| formula | space group | case | theory | remark | result |
|---|---|---|---|---|---|
| LuCuAl | P-62m | (10-10) surface, 18.1 Å film | DFT (PBEsol) | doubtful | density of states within about 0.2 eV of the Fermi level 0.535 states/eV per atom |
| NbSeTe | R3m | - | HSE06+D3(BJ) | - | density of states within about 0.2 eV of the Fermi level 0.793 states/eV per atom; mean Fermi velocity 2.746 10⁵ m/s |